Compound; Method; Cohesive energy E_coh [eV per atom]; experimental value
hcp Lu; r²SCAN+rVV10; 4.59; cohesive energy = 428 kJ/mol (atomization enthalpy at 0 K)